* Ni5AgSe [P4/mmm]: SevenNet-0 (machine-learned potential) compression modulus 144 GPa
* Hf4Fe3Pt [P4/mmm]: r2SCAN compression modulus 183 GPa
* Pt2Cu3Au3 [Pm], Pm site ordering, fraction of unlike pairs = 43%: EAM (force field) compression modulus 167 GPa
* Ag4TeSe5 [I4/m]: MACE-MPA-0 (machine-learned potential) compression modulus 49 GPa
* Ca3CdO4 [Pmmm]: MACE-MPA-0 (machine-learned potential) compression modulus 107 GPa
* Nb3Ti4Ge4 [Immm]: SevenNet-l3i5 (machine-learned potential) compression modulus 143 GPa
* Pd5Cu [P-62m]: EAM (force field) compression modulus 183 GPa
* TaRuCoCu [Pmmm]: MACE-MPA-0 (machine-learned potential) compression modulus 247 GPa
* KAgF2 [Pmma]: SevenNet-0 (machine-learned potential) compression modulus 39 GPa
* NbWRuNi5 [Pmm2]: MACE-MPA-0 (machine-learned potential) compression modulus 227 GPa
* FePt9Cu2 [P4/mmm]: PET-OMat-S (machine-learned potential) compression modulus 204 GPa
* TaNi2Al5 [I4/mmm]: r2SCAN compression modulus 154 GPa
* TaPt2 [Fd-3m]: MACE-MPA-0 (machine-learned potential) compression modulus 237 GPa
* Ba3Te2O9 [R-3m]: PBEsol compression modulus 100 GPa
* MgCoNi2B [P4/mmm]: HSE06 compression modulus 174 GPa
* Zr2Ni4ZnAl [P-3m1]: PBEsol compression modulus 162 GPa
* Cd2CuC10N4O8H14Cl4 [P-1]: PET-OMat-S (machine-learned potential) compression modulus 15 GPa
* Pt4SSe6Te [P3m1]: r2SCAN+D3(BJ) compression modulus 47 GPa
* Ir3Pt2Ni [C2/m]: MACE-MPA-0 (machine-learned potential) compression modulus 307 GPa
* CdZn4O5 [I4/mmm]: MACE-MPA-0 (machine-learned potential) compression modulus 155 GPa
* Cu4N [Pm-3m], same cell size and shape as Co4N: r2SCAN compression modulus 247 GPa
* ScInCr2O8 [P-3m1]: r2SCAN compression modulus 38 GPa
* Pt3PdFe4 [P4mm]: PBEsol compression modulus 223 GPa
* AgVF6 [R-3]: PET-MAD-S 1.6+D3(BJ) (machine-learned potential) compression modulus 24 GPa